First-principles data

triclinic ZnWO4 (zinc tungsten oxide) [P-1] / r2SCAN / theoretical smallest valence-to-conduction band gap at the same k-point: 3.276 eV
orthorhombic Al2Ga2ZnMgO8 [Imm2], -1.5% (001) biaxial strain, out-of-plane dimension fixed / evGW0@r²SCAN / theoretical smallest valence-to-conduction band gap at the same k-point: 6.735 eV / median optical transition energy E_med: 14.93 eV